Cd3Mg2Te5 (R3m) (+2.4% equibiaxial strain in (0001)) was studied in PET-OMAD-S (machine-learned potential), where its E_strain equals 7.810 meV/atom and its avg. in-plane stress (+ = tension) equals 1.540 GPa.

Within GGA-PBEsol, Hf3SnO2 (C2/m) is found to have an average DOS within approximately ±0.4 eV of the Fermi level of 0.385 states/eV per atom, a Hill-averaged shear modulus GH of 77.07 GPa, a Young's modulus (Voigt–Reuss–Hill average) of 198.6 GPa, a VRH Poisson's ratio of 0.288, an isotropic aggregate VP of 4.605 km/s and a polycrystalline shear wave velocity of 2.511 km/s.

Within GGA-PBEsol, CaZnPH (R-3m) is found to have a computed Eg^dir of 1.902 eV.

Within GGA-PBEsol, Yb2NiPdSb2 (P-4m2) is found to have a volume of 21.8 A^3/atom.

AuVF6 (R-3) was studied in r2SCAN meta-GGA (remark: doubtful: the cell is unstable against strain in DFT), where its elastic stiffness coefficient c11 equals 29.64 GPa, its elastic stiffness coefficient c12 equals 22.15 GPa, its elastic stiffness coefficient c13 equals 21.13 GPa, its elastic stiffness coefficient c33 equals 33.93 GPa and its elastic stiffness coefficient c44 equals -1.28 GPa.

Within HSE06 hybrid DFT, H4MnO2Cl2 (C2/m) (remark: not the ground state) is found to have a computed band-gap energy of 5.05 eV.

Within SevenNet-l3i5 (machine-learned potential), HfMo5 (Cmmm) is found to have an enthalpy of formation of -0.07 eV atom⁻¹.

Cs3KF4 (R3m) was studied in EV93, where its CBM effective mass equals 0.50 m_e.

Within BLYP, CrCo2Te4 (C2/m) is found to have a computed band-gap energy of 0.00 eV.

Hf2VS6 (R-3) (at 1 GPa) was studied in rev-vdW-DF2, where its total magnetic moment per atom equals 0.11 μ_B/atom.

rocksalt KBr (-1.5% axial strain in the [111] direction) was studied in GGA-PBEsol, where its E_strain equals 0.346 meV/atom and its axial stress under uniaxial loading (tensile positive) equals -0.195 GPa.

Li2Ni2TeO6 (C2/m) was studied in PBEsol+SOC (remark: not the ground state), where its largest local spin magnetic moment μ_spin equals 1.510 μB and its magnitude of the largest atomic orbital magnetic moment equals 0.126 μB.

RhCo4Ga5 (P4/mmm) was studied in r2SCAN meta-GGA (remark: doubtful), where its lowest zone-centre optic mode frequency (negative when imaginary) equals 73.77 1/cm.

Within r2SCAN meta-GGA, SrFe2O6 (P63/mcm) (remark: not the ground state) is found to have a mass density of 4.395 g/cm³, a nearest-neighbor distance averaged over all atoms of 1.915 angstrom, an a of 4.875 angstrom, a unit-cell edge length c of 10.84 angstrom and an average distance from the Fe site to its 6 nearest neighbors of 1.841 angstrom.

Hf2Zr3N4 (P-3m1) (+3% biaxial (0001) strain at constant perpendicular cell length) was studied in r2SCAN meta-GGA (remark: doubtful), where its E_strain equals 37.23 meV/atom.

Within mBEEF, Cd3Sn3S4Se2 (C2/m) (remark: doubtful) is found to have a CBM effective mass of 0.21 m_e.

Within rev-vdW-DF2+SOC, FePdSe4 (C2/m) (collinear up-up-down state) is found to have a computed band-gap energy of 0.00 eV.

Within r²SCAN+SOC, TiN (P-6m2) is found to have an average DOS within approximately ±0.2 eV of the Fermi level of 0.457 states/eV per atom, a largest local spin magnetic moment μ_spin of 0.611 μB and a magnitude of the largest atomic orbital magnetic moment of 0.009 μB.

Within optB88-vdW, ReCo3 (P63/mmc) is found to have a total magnetic moment per atom of 0.09 μ_B/atom.

Sc3Sn (Pm-3m) was studied in vdW-DF-cx, where its volume equals 22.1 A^3/atom.

Within MS-PBEl, SbInO3 (Pnma) is found to have a CBM effective mass of 0.69 m_e.

Sn3GeSi10 (R3m) was studied in HSE06 hybrid DFT, where its computed band-gap energy equals 0.61 eV.

Kr (Im-3m) was studied in GLLB-SC (remark: doubtful), where its harmonic mean of the directional hole effective masses equals 3.607 m_e.

Within HSE06 hybrid DFT, Lu2SSe2 (Immm) (under uniaxial strain of +2% in the [001] direction, other dimensions fixed) is found to have a computed band-gap energy of 1.83 eV.